With LAK on r²SCAN geometries, we obtain for an O atom (bonded to 2 Ga; to 1 In and 2 Ga without the defect; 3.15 Å from the defect) at an O vacancy (charge +2; the missing O was bonded to 2 Ga and 1 Zn; nearest metals Zn at 1.9 Å, Ga at 2.1 Å, Ga at 2.7 Å, In at 3.6 Å and Ga at 3.8 Å) in amorphous InGaZnO4 (remark: such values missed their lab check; a learned potential made the glass; includes a lasting rearrangement of the glass) a C_Q (e²qQ/h) of ¹⁷O of 5.15 MHz.